Computed values

Within PBEsol ΔSCF on r2SCAN+rVV10 geometries, a surface O atom (bonded to 3 La, and to Hf of the adsorbate; 0.5 Å above the adsorbate-free surface's top heavy atom) beside the adsorbed product of the step Hf(NMe2)4 → Hf(NMe2)3* + NMe2* on bare hexagonal La2O3(0001) (coverage 0.83 per nm²) (remark: its lab check passed, but had no case like this; the product may have lower forms; a little less sure, as it converged slowly) is found to have a core-level O 1s binding energy (from the vacuum level of the adsorbate-free surface, calibrated to one measured line) of 533.60 eV.
Within PBEsol on HSE06 geometries, Ga on Zn's site next to a vacancy of In in InGaZnO4 in P2/m (Ga and Zn ordered in rows, charge -1, spin 1/2, on the In site with 6 O at a mean 2.19 Å, about Cs symmetry, nucleus: In with 6 O at 2.10 to 2.27 Å, 2.22 Å from the atom with the most spin, mean of 2 alike) is found to have a quadrupole coupling eQVzz/h of ¹¹⁵In of 135 MHz and a net spin on the atom (in its Voronoi cell) of -0.004 electrons.